r2SCAN predicts that WTaNaKO6 [R3m] has an electrical resistivity due to phonon scattering at 300 K in the direction of highest conductivity, calculated with r²SCAN of 18.05 μΩ cm, a resistivity anisotropy ρ_max/ρ_min (r2SCAN) of 2.70, a r2SCAN electron-phonon resistivity at 77 K in the Ziman approximation of 1.51 μΩ cm, a temperature coefficient of the phonon-limited resistivity at 300 K in r2SCAN of 0.490 % per K, a τ_Drude (300 K, r2SCAN) of 19.6 fs and a ħω_p (r²SCAN) of 3.31 eV.
r2SCAN predicts that WIrGa [F-43m] has a bulk modulus of 232 GPa.
r²SCAN+rVV10 gives KInBi [P4/nmm] a calculated density of 5.38 g/cc, a formation energy ΔE_cp relative to the most competing phases of 57 meV/atom, an E_coh of 2.40 eV per atom and a Fermi-level density of states of 0.28 per eV per atom.
r2SCAN predicts that the (21-30) surface of BeTe [P63mc] has a surface energy of 0.49 J/m².
r2SCAN gives Cu3K2O2I [R-3m] a mean atomic volume of 24.8 Å³ per atom.
r²SCAN with the coupling to phonons gives Ti3C2N [Immm] an electronic heat capacity coefficient calculated with r2SCAN, after any correction for spin-orbit interaction of 4.84 mJ/(mol K²).
r2SCAN gives Ga2Ti6O [Fm-3m] a phonon thermal conductivity κ_ph in the direction where it is highest, from the Boltzmann equation with r2SCAN at 300 K of 12.89 W/mK.
Boltzmann equation in PET-MAD, on a structure that the potential relaxed and DFT didn't, with Be's mass set to 65.4 predicts that Be5Se4S [I-4m2] (temperature: 300, mass of: Be, mass: 65.4) has a proportion of lattice thermal conductivity due to intermode tunnelling at 300 K (Boltzmann transport, ML interatomic potential, modified mass for one element) of 0.67 %, a Γ_4ph/Γ_total of heat-carrying modes (300 K, MLIP-based BTE, modified mass for one element) of 6.4 %, a phonon MFP at 50% κ_L accumulation at 300 K from the MLIP-based BTE with the atomic mass of one element modified of 145.8 nm, a κ_lat(300 K) along the a axis from the BTE with MLIP force constants and mass substitution on one element of 35.47 W/mK, a κ_ph,b (300 K, BTE with an ML potential, modified mass for one atomic species) of 35.47 W/mK and a κ_lat,c (300 K, BTE, ML potential, mass substitution on one element) of 23.92 W/mK.
r2SCAN predicts that ZnHgKF6 [F-43m] (remark: the magnetic order is undecided) has a total magnetic moment per atom of 0.03 μ_B/atom.
r2SCAN predicts that a (0001)-oriented surface of Zr2S [P63/mmc] has a surface energy of 1.48 J/m².
r²SCANh predicts that LiSr2AlC4N8 [Pbcn] has an enthalpy of formation of -0.78 eV per atom.
r2SCAN predicts that AgMgSb [F-43m] has an electrical resistivity due to phonon scattering at 300 K in the direction of highest conductivity, calculated with r²SCAN of 33.06 μΩ cm, a resistivity anisotropy ρ_max/ρ_min (r2SCAN) of 1.00, a r2SCAN electron-phonon resistivity at 77 K in the Ziman approximation of 6.64 μΩ cm, a temperature coefficient of the phonon-limited resistivity at 300 K in r2SCAN of 0.348 % per K, a τ_Drude (300 K, r2SCAN) of 24.4 fs and a ħω_p (r²SCAN) of 2.47 eV.